DFT results

We ran mBEEF on the (112̄0) surface plane of Ca1 La1 P1 Te1 in R3m, #160 (6.5 Å thick) and found that its electron affinity χ is 3.0 eV. We ran AM05 on Au_Ag in Ag1 O2 Tl1 in R3̄m, #166 (6.25% Au doping) (remark: doubtful) and found that its N(E) within ~0.4 eV of EF is 0.301 states/eV per atom.